DFT results

harmonic transition-state theory on rev-vdW-DF2 predicts that the surface reaction CH3NC(CH3)O* + O* ⟶ CH3NC(CH2)O* + OH* on the Ru(10-11) slab (remark: this method missed its lab check on barriers; the barrier may be too low, as DFT didn't follow the whole path) has a log10 k_fwd (s⁻¹ per site, unit coverages) at 200 °C of 0.9, a log10 k_fwd (s⁻¹ per site, unit coverages) at 300 °C of 3.0, a log10 k_fwd (s⁻¹ per site, unit coverages) at 400 °C of 4.4 and a log10 of the reverse reaction rate per site in s⁻¹ at unit coverages and 300 °C of 5.4. PBEsol on HSE06 geometries predicts that an oxygen interstitial in indium gallium zinc oxide (InGaZnO4) (space group P2/m, No. 10) (Ga and Zn ordered in rows, charge +1, spin 1/2, about Cs symmetry, nucleus: In with 6 O at 2.09 to 2.27 Å, 2.99 Å from the atom with the most spin, mean of 2 alike) (remark: the state is in doubt; the isotropic part lacks core polarization) has a ¹¹⁵In isotropic hyperfine constant of -46.3 MHz and an axial hyperfine parameter b for indium-115 (with A∥ = a + 2b) of 6.13 MHz. DD-PBE0 on HSE06 geometries predicts that a complex of boron incorporated on the silicon sublattice and germanium incorporated on the silicon sublattice in alpha-quartz silicon(IV) oxide (charge 0, spin 1/2, about C1 symmetry, nucleus: Ge with 4 O at 1.72 to 1.77 Å, part of the defect, 1.77 Å from the atom with the most spin) (remark: the isotropic part lacks core polarization) has an a_iso(⁷³Ge) of 25.2 MHz and a ⁷³Ge anisotropic hf coupling A_aniso (A∥ = A_iso + 2A_aniso) of 0.59 MHz. r²SCAN ΔSCF on r²SCAN+rVV10 geometries gives a surface Hf atom (bonded to 6 O, and to Cl of the adsorbate; 1.8 Å below the adsorbate-free surface's top heavy atom) beside the adsorbed product of the step O-HfCl3* + H2O → O-HfCl2(OH)* + HCl (earlier: HfCl4 binds at O-H and loses Cl as HCl) on surface-hydroxylated m-HfO2(-111) (2.3 OH_t and 2.3 OH_br per nm²) (θ = 0.76 nm⁻²) (remark: its lab check passed, but had no case like this; the product may have lower forms; less sure for a transition metal in a compound) a ΔEB(Hf 4f7/2) relative to the substrate line of 0.20 eV, an initial-state term of ΔEB(Hf 4f7/2) relative to the substrate line of 0.17 eV and a relaxation contribution to the Hf 4f7/2 chemical shift with respect to the substrate peak of 0.03 eV. PBEsol + non-self-consistent spin-orbit coupling on rescaled r²SCAN geometries gives a free-standing 0.6 nm diameter [111] nanowire of molybdenum (Mo) (space group Im-3m, No. 229) (5 atoms/cell, 300 K, I ∥ wire axis) (remark: not checked against measurements) a conductance in the ballistic limit of 6.00 G₀, a ballistic conductance per unit area of 1.64 ×10¹⁵ S/m², a conductance per unit cross section relative to bulk in the ballistic limit of 1.28 and a bulk-normalized conductivity (CRTA, same τ as bulk) of 0.913.